DFT-r2SCAN gives N at a vacancy trap site in Ru (P63/mmc) (remark: not checked against measurements) a log10 of the vacancy concentration per host atom required to trap 50% of the N at 100 °C of -17.1, a log10 of the vacancy concentration per host atom required to trap 50% of the N at 400 °C of -9.6 and a log10 of the vacancy concentration per host atom required to trap 50% of the N at 800 °C of -6.2. r²SCAN+rVV10 on rescaled r²SCAN geometries predicts that N at a vacancy trap on the Si sublattice of IrSi (Pnma) (remark: not checked against measurements) has a log10 of the vacancy concentration per host atom required to trap 50% of the N at 100 °C of -15.9, a log10 of the vacancy concentration per host atom required to trap 50% of the N at 400 °C of -9.1 and a log10 of the vacancy concentration per host atom required to trap 50% of the N at 800 °C of -6.0.